Calculated properties

HSE06+BSE run on BiInO8V2 in P2/c, superlattice with 2/2 periodicity finished: binding energy of the lowest direct exciton = 0.606 eV
G0W0+BSE run on Ge2O8TiZr in P2/c, superlattice with 2/2 periodicity finished: binding energy of the lowest direct exciton = 0.843 eV, refractive index at 589 nm with excitons = 2.245
G0W0+BSE run on GeO4Si in I-4, superlattice with 1/1 periodicity finished: binding energy of the lowest direct exciton = 1.500 eV, refractive index at 589 nm with excitons = 1.569
HSE06+BSE run on delafossite AlCuO2 in R-3m finished: binding energy of the lowest direct exciton = 0.547 eV, energy of the lowest bright exciton = 3.626 eV, refractive index at 589 nm with excitons = 2.448
evGW0+BSE run on Ba2CI2NP in Cm finished: binding energy of the lowest direct exciton = 1.162 eV, energy of the lowest bright exciton = 3.998 eV, reflectance at 589 nm = 12.82 %, refractive index at 589 nm = 2.115
HSE06+BSE run on powellite (CaMoO4) finished: binding energy of the lowest direct exciton = 1.371 eV, energy of the lowest bright exciton = 3.811 eV, refractive index at 589 nm with excitons = 2.108 [lab value: refractive index = 1.974 (powellite, tetragonal, at 589 nm)]